Calculated properties

- Ni(PF3)2 surface species on a NiSi2(111) slab with silicon termination: optB88-vdW//rev-vdW-DF2 (remark: the same calculation in rev-vdW-DF2 missed its lab check) formation energy referenced to solid Ni and gas-phase HF, PH3 and H2 -5.05 eV
- BOC(CH3)(CHC(CH3)(O)) adsorbed on Ir(211): r2SCAN+rVV10//rev-vdW-DF2 (remark: the same calculation in rev-vdW-DF2 missed its lab check) formation energy w.r.t. BH3(g) + H2O(g) + CH4(g) + H2(g) 0.97 eV
- Nb(N(CH3)2)4 adsorbed on Si-terminated NbSi2(10-12): r2SCAN+rVV10//rev-vdW-DF2 (remark: the same calculation in rev-vdW-DF2 missed its lab check) formation energy referenced to solid Nb and gas-phase CH4, NH3 and H2 5.67 eV
- Rh(CH2CHCH2)/Rh(111) adsorption system: rev-vdW-DF2 (remark: this method missed its lab check) ΔEf (vs. Rh(s), CH4(g), H2(g)) 3.08 eV
- NH adsorbed on Co/Si-terminated CoSi2(110): rev-vdW-DF2 (remark: this method missed its lab check) formation energy relative to NH3(g) and H2(g) -0.67 eV
- O vacancy near the interface of monoclinic HfO2(001) on amorphous SiO2, 5.9 Å into the monoclinic HfO2 from interface 2, at a site bonded to 3 Hf, Fermi level at the VBM of monoclinic HfO2, against O2 molecules: HISS (remark: one site in one model; not checked against measurements) formation energy, charge state +2 -2.32 eV, formation energy, charge state +1 2.05 eV, formation energy, charge state 0 6.87 eV, formation energy, charge state -1 13.03 eV, formation energy, charge state -2 19.40 eV
- AlH(dmap) adsorbed on Al/Ni-terminated NiAl(110), dmap: 1-dimethylamino-2-propoxide: r2SCAN+rVV10//rev-vdW-DF2 (remark: the same calculation in rev-vdW-DF2 missed its lab check) E_f [Al(s)/CH4(g)/H2O(g)/NH3(g)/H2(g) references] 1.95 eV
- self-trapped holes (a peroxide at charge +2) in amorphous InGaZnO4 of low density (5.53 g/cm³), on atoms within a few Å of an O site at the top of the valence band, originally bonded to Zn at 1.89 Å, Zn at 1.91 Å, In at 2.13 Å, Fermi level at the conduction band minimum, against the perfect film: HSE06 (relaxed in HSE06) (remark: a learned potential made the glass; not checked against measurements, and a related check on crystals missed; one site in one model) formation energy of the defect in the +2 charge state 3.63 eV, formation energy of the defect in the +1 charge state 1.83 eV
- CH3CHC adsorbed on Si-terminated IrSi(011) (axes b < a < c): rev-vdW-DF2 (remark: this method missed its lab check) formation energy relative to CH4(g) and H2(g) 2.92 eV
- SiH2N(CH3)2 adsorbed on the (131) surface of C54-phase TiSi2 with mixed Si/Ti termination (lattice parameters a < b < c): rev-vdW-DF2 (remark: this method missed its lab check) formation energy w.r.t. CH4(g) + NH3(g) + SiH4(g) + H2(g) -0.64 eV
- Mo(CO)(NO)/Mo(321) adsorption system: optB88-vdW//rev-vdW-DF2 (remark: the same calculation in rev-vdW-DF2 missed its lab check; some starts fell apart, so it may be short-lived) E_f [Mo(s)/CH4(g)/H2O(g)/NH3(g)/H2(g) references] 0.92 eV
- CF3C(O)CHC(CF)O/Ru(0001) adsorption system: rev-vdW-DF2 (remark: this method missed its lab check) formation energy w.r.t. H2O(g) + CH4(g) + HF(g) + H2(g) 7.43 eV
- O2 molecule at an interstitial site in amorphous InGaZnO with an In:Ga:Zn ratio of 5:1:6, at a site beside a void where it rests at charge 0 as a triplet O2 molecule, with O bonded to Zn at 2.41 Å, and O bonded to Zn at 2.44 Å, Zn at 2.47 Å, Fermi level at the conduction band minimum, against O2 gas: HSE06 (relaxed in HSE06) (remark: a learned potential made the glass; not checked against measurements, and a related check on crystals missed; without dispersion; one site in one model) formation energy of the defect in the 0 charge state 1.35 eV, formation energy of the defect in the -1 charge state 0.70 eV, formation energy of the defect in the -2 charge state 0.60 eV
- CH3CHC adsorbate on Ru/Si-terminated RuSi(110) in the CsCl structure: r2SCAN+rVV10//rev-vdW-DF2 (remark: the same calculation in rev-vdW-DF2 missed its lab check) formation energy relative to CH4(g) and H2(g) 2.98 eV
- F dopant at the O site of amorphous In-Zn-O with cation ratio In:Zn = 1:5, O site with d(O–Zn) = 1.98 Å and d(O–In) = 2.09, 2.10 Å in the defect-free cell, εF at CBM, μ = ½E(F2) and ½E(O2): r2SCAN (remark: a learned potential made the glass; not checked against measurements; one site in one model) formation energy of the defect in the +1 charge state -1.91 eV
- substitutional fluorine impurity (F_O) in amorphous In-Ga-Zn-O of composition In:Ga:Zn = 2:1:1, O site, bond lengths before defect formation: 1.84 Å to Ga, 1.86 Å to Zn, 2.14 Å to In, εF at CBM, vs. ½F2 and ½O2: DD-PBE0 (remark: a learned potential made the glass; not checked against measurements; one site in one model; includes a lasting rearrangement of the glass) formation energy of the defect in the +1 charge state -0.99 eV, formation energy of the defect in the -1 charge state 0.38 eV
- oxygen vacancy near the HfO2/Si(001) interface, 1.0 Å into the amorphous HfO2 from interface 2, the lower (001) face of Si against HfO2, at a site bonded to 1 Hf + 1 Si, Fermi level at the VBM of Si, against O2 molecules: r2SCAN (remark: one site in one model; not checked against measurements) formation energy, charge state +1 5.45 eV, formation energy, charge state 0 5.28 eV
- Zn(dmap) adsorbed on Cu(111), dmap: 1-dimethylamino-2-propoxide: RPBE//rev-vdW-DF2 (remark: the same calculation in rev-vdW-DF2 missed its lab check) E_f [Zn(s)/CH4(g)/H2O(g)/NH3(g)/H2(g) references] 5.55 eV
- interstitial O near the a-Al2O3/a-InGaZn4O7 interface, 2.3 Å into the amorphous Al2O3 from interface 2, bonded to 3 Al at charge 0, bonded to 3 Al at charge -2, Fermi level at the VBM of amorphous InGaZn4O7, against O2 molecules: HSE06 (remark: one site in one model; the defect moves or rebonds away from this site; not converged with the cell's size; not checked against measurements) formation energy, charge state -1 2.54 eV, formation energy, charge state -2 3.95 eV
- CH3C(C)O/Co(0001) adsorption system: optB88-vdW//rev-vdW-DF2 (remark: the same calculation in rev-vdW-DF2 missed its lab check) formation energy (gas-phase references: CH4, H2O, H2) 3.20 eV
- F dopant at the O site of amorphous In-Zn-O with cation ratio In:Zn = 5:1, on a fourfold O site with Zn (1.97, 2.01 Å) and In (2.16, 2.18 Å) neighbors in the pristine host, Fermi energy at the conduction band edge, with respect to ½F2 and ½O2: HISS (remark: a learned potential made the glass; not checked against measurements; one site in one model) formation energy of the defect in the +1 charge state -1.05 eV, formation energy of the defect in the -1 charge state 0.82 eV
- Mo(N(CH3)2) adsorbed on Si-terminated hexagonal MoSi2(10-11): rev-vdW-DF2 (remark: this method missed its lab check) formation energy referenced to solid Mo and gas-phase CH4, NH3 and H2 1.43 eV
- Cl on O's site in amorphous In-Ga-Zn oxide (In:Ga:Zn = 2:2:1), at an O site originally bonded to In at 2.21 Å, In at 2.23 Å, In at 2.29 Å, In at 2.44 Å, Fermi level at the conduction band minimum, against ½Cl2 and ½O2: DD-PBE0 (remark: a learned potential made the glass; not checked against measurements; one site in one model) formation energy of the defect in the +1 charge state 1.52 eV, formation energy of the defect in the -1 charge state 2.01 eV
- interstitial H near the interface of Si3N4 on Si(111), 3.3 Å into the amorphous Si3N4 from interface 1, bonded to 1 N at charge +1, bonded to 1 Si at charge -1, Fermi level at the VBM of Si, against H2 molecules: HISS (remark: one site in one model; not checked against measurements) formation energy, charge state +1 -0.50 eV, formation energy, charge state -1 2.30 eV